KLiCdO2 (P3m1) by MACE-MPA-0 (machine-learned potential) => elastic constant C44 25.10 GPa, Poisson's ratio (Hill average) 0.280, longitudinal speed of sound in a polycrystal 4.567 km/s, transverse speed of sound in a polycrystal 2.527 km/s, elastic Debye temperature 338.1 K
Sr2Au (Fm-3m) by N12 => elastic constant C44 1.46 GPa, Poisson's ratio (Hill average) 0.396
rhombohedral PtFrCl<sub>6</sub> (#166) by PET-MAD-S 1.6 (machine-learned potential) => elastic constant C44 1.75 GPa, highest zone-centre vibration of the computed cell 345.5 cm⁻¹, Poisson's ratio (Hill average) 0.419, longitudinal speed of sound in a polycrystal 2.339 km/s, transverse speed of sound in a polycrystal 0.872 km/s, elastic Debye temperature 95.42 K
tetragonal Cu<sub>2</sub>AgSbS<sub>4</sub> (#121) by SevenNet-l3i5 (machine-learned potential) => elastic constant C44 18.51 GPa, Poisson's ratio (Hill average) 0.391, longitudinal speed of sound in a polycrystal 4.220 km/s, transverse speed of sound in a polycrystal 1.785 km/s, elastic Debye temperature 216.3 K
Rb2BaSrI6 (R3) by MACE-MPA-0 (machine-learned potential) => elastic constant C44 4.92 GPa, highest zone-centre vibration of the computed cell 112.4 cm⁻¹, Poisson's ratio (Hill average) 0.372, longitudinal speed of sound in a polycrystal 2.313 km/s, transverse speed of sound in a polycrystal 1.045 km/s, elastic Debye temperature 92.66 K
cubic NbMn (#221) by r2SCAN => elastic constant C44 78.85 GPa, Poisson's ratio (Hill average) 0.300, longitudinal speed of sound in a polycrystal 6.606 km/s, transverse speed of sound in a polycrystal 3.531 km/s, elastic Debye temperature 484.9 K
trigonal Cd<sub>4</sub>Be<sub>2</sub>SeTe<sub>5</sub> (#156) by PET-OMat-S (machine-learned potential) => elastic constant C44 12.68 GPa, Poisson's ratio (Hill average) 0.330, longitudinal speed of sound in a polycrystal 3.351 km/s, transverse speed of sound in a polycrystal 1.688 km/s, elastic Debye temperature 180.3 K
cubic GaCdRhIr (#216) by HSE06 => elastic constant C44 74.85 GPa, Poisson's ratio (Hill average) 0.344, longitudinal speed of sound in a polycrystal 4.692 km/s, transverse speed of sound in a polycrystal 2.285 km/s, elastic Debye temperature 310.3 K
CsLiZrF6 (P312) by PET-MAD-S 1.6 (machine-learned potential) => elastic constant C44 12.53 GPa, Poisson's ratio (Hill average) 0.320, longitudinal speed of sound in a polycrystal 3.476 km/s, transverse speed of sound in a polycrystal 1.788 km/s, elastic Debye temperature 225.4 K
tetragonal BaCsSb (#129) by PET-OMat-S+D3(BJ) (machine-learned potential) => elastic constant C44 3.95 GPa, Poisson's ratio (Hill average) 0.305, longitudinal speed of sound in a polycrystal 2.222 km/s, transverse speed of sound in a polycrystal 1.177 km/s, elastic Debye temperature 105.5 K
V4ZnAlN2 (P-6m2) by PET-OMat-S (machine-learned potential) => elastic constant C44 104.8 GPa, Poisson's ratio (Hill average) 0.238, longitudinal speed of sound in a polycrystal 7.063 km/s, transverse speed of sound in a polycrystal 4.143 km/s, elastic Debye temperature 600.1 K
tetragonal ZnCaSr<sub>2</sub> (#99) by SevenNet-0 (machine-learned potential) => elastic constant C44 8.38 GPa, Poisson's ratio (Hill average) 0.290, longitudinal speed of sound in a polycrystal 3.148 km/s, transverse speed of sound in a polycrystal 1.713 km/s, elastic Debye temperature 167.6 K
tetragonal CuHfY (#129) by MACE-MPA-0 (machine-learned potential) => elastic constant C44 34.16 GPa, Poisson's ratio (Hill average) 0.315, longitudinal speed of sound in a polycrystal 3.773 km/s, transverse speed of sound in a polycrystal 1.960 km/s, elastic Debye temperature 231.7 K
trigonal Al<sub>2</sub>WTi<sub>3</sub> (#164) by HSE06 => elastic constant C44 81.97 GPa, Poisson's ratio (Hill average) 0.260, longitudinal speed of sound in a polycrystal 6.468 km/s, transverse speed of sound in a polycrystal 3.684 km/s, elastic Debye temperature 485.8 K
tetragonal Al<sub>8</sub>CoZr<sub>2</sub> (#123) by MACE-MPA-0 (machine-learned potential) => elastic constant C44 89.82 GPa, Poisson's ratio (Hill average) 0.232, longitudinal speed of sound in a polycrystal 7.322 km/s, transverse speed of sound in a polycrystal 4.325 km/s, elastic Debye temperature 562.0 K
rhombohedral Na<sub>2</sub>CsP (#166) by PET-MAD-S 1.6 (machine-learned potential) => elastic constant C44 4.37 GPa, Poisson's ratio (Hill average) 0.229, longitudinal speed of sound in a polycrystal 3.238 km/s, transverse speed of sound in a polycrystal 1.921 km/s, elastic Debye temperature 198.9 K
hexagonal PCl<sub>3</sub> (#173) by PET-MAD-S 1.6+D3(BJ) (machine-learned potential) => elastic constant C44 5.44 GPa, Poisson's ratio (Hill average) 0.282
Zn6S2SeTe3 (P3m1) by Stillinger-Weber (force field) => elastic constant C44 27.62 GPa, Poisson's ratio (Hill average) 0.326, longitudinal speed of sound in a polycrystal 5.134 km/s, transverse speed of sound in a polycrystal 2.607 km/s, elastic Debye temperature 298.6 K
CsK2Au3 (P4/mmm) by PBEsol => elastic constant C44 12.19 GPa, Poisson's ratio (Hill average) 0.301, longitudinal speed of sound in a polycrystal 2.002 km/s, transverse speed of sound in a polycrystal 1.069 km/s, elastic Debye temperature 113.0 K
tetragonal NbTiHf<sub>2</sub>N (#123) by SevenNet-0 (machine-learned potential) => elastic constant C44 33.81 GPa, Poisson's ratio (Hill average) 0.358, longitudinal speed of sound in a polycrystal 4.527 km/s, transverse speed of sound in a polycrystal 2.129 km/s, elastic Debye temperature 275.4 K
Pb4SnSTe4 (R-3m) by PET-OMat-S (machine-learned potential) => elastic constant C44 33.30 GPa, Poisson's ratio (Hill average) 0.289, longitudinal speed of sound in a polycrystal 2.965 km/s, transverse speed of sound in a polycrystal 1.615 km/s, elastic Debye temperature 167.0 K
tetragonal ordered Mg<sub>0.5</sub>Hg<sub>1.5</sub>La (#123) by PET-OMAD-S (machine-learned potential) => elastic constant C44 26.97 GPa, Poisson's ratio (Hill average) 0.367, longitudinal speed of sound in a polycrystal 2.694 km/s, transverse speed of sound in a polycrystal 1.233 km/s, elastic Debye temperature 141.0 K
K2LiOCl (P4/mmm) by PET-MAD-S 1.6 (machine-learned potential) => elastic constant C44 13.21 GPa, Poisson's ratio (Hill average) 0.251, longitudinal speed of sound in a polycrystal 5.133 km/s, transverse speed of sound in a polycrystal 2.959 km/s, elastic Debye temperature 353.8 K
tetragonal AlRh<sub>2</sub>Mo (#123) by PET-OMAD-S (machine-learned potential) => elastic constant C44 158.7 GPa, Poisson's ratio (Hill average) 0.268, longitudinal speed of sound in a polycrystal 6.341 km/s, transverse speed of sound in a polycrystal 3.570 km/s, elastic Debye temperature 494.3 K
tetragonal PtNb<sub>7</sub> (#123) by MACE-MPA-0 (machine-learned potential) => elastic constant C44 34.46 GPa, Poisson's ratio (Hill average) 0.388, longitudinal speed of sound in a polycrystal 5.202 km/s, transverse speed of sound in a polycrystal 2.225 km/s, elastic Debye temperature 286.6 K
cubic AuNbTi<sub>2</sub> (#225) by PBEsol => elastic constant C44 64.36 GPa, Drude plasma energy (mean over directions) 3.138 eV, resistivity times mean free path, ρλ (mean over directions) 18.59 10⁻¹⁶ Ω m², Poisson's ratio (Hill average) 0.321, longitudinal speed of sound in a polycrystal 5.052 km/s, transverse speed of sound in a polycrystal 2.592 km/s
tetragonal NiAg<sub>2</sub>GeS<sub>4</sub> (#82) by PET-OMat-S (machine-learned potential) => elastic constant C44 18.43 GPa, Poisson's ratio (Hill average) 0.390, longitudinal speed of sound in a polycrystal 4.104 km/s, transverse speed of sound in a polycrystal 1.746 km/s, elastic Debye temperature 213.0 K
cubic BiAuSrBa (#216) by HSE06 => elastic constant C44 13.53 GPa, Poisson's ratio (Hill average) 0.274, longitudinal speed of sound in a polycrystal 2.754 km/s, transverse speed of sound in a polycrystal 1.538 km/s, elastic Debye temperature 156.9 K
Ca3Al2O6 (I4/mmm) by rigid-ion Morse (force field) => elastic constant C44 64.21 GPa, Poisson's ratio (Hill average) 0.362
tetragonal GeTe<sub>3</sub> (#123) by PBEsol => elastic constant C44 3.18 GPa, Poisson's ratio (Hill average) 0.377
TiAgZnAl (F-43m) by HSE06 => elastic constant C44 54.33 GPa, Poisson's ratio (Hill average) 0.386
rhombohedral Zn<sub>4</sub>HgSTe<sub>4</sub> (#160) by PBEsol => elastic constant C44 19.05 GPa, Poisson's ratio (Hill average) 0.319, longitudinal speed of sound in a polycrystal 3.582 km/s, transverse speed of sound in a polycrystal 1.848 km/s, elastic Debye temperature 204.5 K